DFT-r2SCAN run on Ge3S2Se (space group #15) finished: avg. NN distance at the Ge site (6 neighbors) = 2.750 angstrom
DFT-r2SCAN run on Ge3Se2Te (space group #15) finished: avg. NN distance at the Ge site (6 neighbors) = 2.881 angstrom